First-principles data

formula & space group & case & method & remark & dopant donor level below the CBM [eV] & deepest defect level measured from the nearest band edge [eV] \\
\hline
NaAgCl2 & R-3m & Cd on Ag's site & r²SCAN, against HSE06's band edges & - & 1.22 & 1.22 \\
monoclinic ZnInSnN$_3$ & Cc, monoclinic & O substituting for N & a hydrogen-like model (on r²SCAN+rVV10's band mass) & a hydrogen-like estimate & 0.01 & 0.01 \\
Cs4KAu4Br & P4/mmm & Ca on K's site & r²SCAN+rVV10, against HSE06's band edges & - & 0.08 & 0.08 \\
tetragonal ZnIn$_2$SnN$_4$ & I$\bar{4}$, tetragonal & O substituting for N & a hydrogen-like model (on r²SCAN+rVV10's band mass) & a hydrogen-like estimate & 0.00 & 0.00 \\
tetragonal ordered Cd$_{0.8}$Zn$_{0.2}$O & I4/m, tetragonal & F substituting for O & a hydrogen-like model (on r²SCAN+rVV10's band mass) & a hydrogen-like estimate & 0.00 & 0.00 \\
CaTaO2N & P212121 & F on O's site & a hydrogen-like model (on r²SCAN's band mass) & a hydrogen-like estimate & 0.00 & 0.00 \\
orthorhombic Rb$_2$BaO$_2$ & P2$_1$2$_1$2$_1$, orthorhombic & F substituting for O & a hydrogen-like model (on r²SCAN's band mass) & a hydrogen-like estimate & 0.04 & 0.04 \\